Simulation summary

formula & system & functional & remark & log10 of the net rate per site in s⁻¹, ignoring competing reactions (150 °C) & log10 of the net rate per site in s⁻¹, ignoring competing reactions (250 °C) & log10 of the net rate per site in s⁻¹, ignoring competing reactions (350 °C) \\
\hline
amorphous HfO2 with 6.7 OH per nm² & reaction O-H* + HfCp(OMe)3 → O-Hf(C5H5)(OMe)2* + MeOH (HfCp(OMe)3 = (cyclopentadienyl)trimethoxohafnium) at a full inhibitor layer of (dimethylamino)trimethylsilane (bound by SiMe3(NMe2) + H* → SiC3H9* + C2H7N; 2.5 per nm²), less one molecule per cell,, 1.19 nm² cell, gas at 10 Pa & transition-state theory on r²SCAN+rVV10 & not checked against measurements; one patch of a glass that a learned potential made; with estimated vibrations & 0.2 & -0.2 & -0.8 \\